Task: estimate the PET-MAD (on structures that it relaxed, not DFT) result for the (110) surface of tetragonal ZrPtAu (I4mm, #107).
Answer: barrier to splitting gaseous H2 by a learned potential, which relaxed the structures 0.03 eV and barrier to splitting adsorbed H2 by a learned potential, which relaxed the structures 0.40 eV

Q: What does PET-MAD (on structures that it relaxed, not DFT) give for the (0001) surface of rhombohedral Zr₂Sn₂C (R3̄m, #166)?
A: The barrier to splitting gaseous H2 by a learned potential, which relaxed the structures is 0.62 eV and the barrier to splitting adsorbed H2 by a learned potential, which relaxed the structures is 0.85 eV.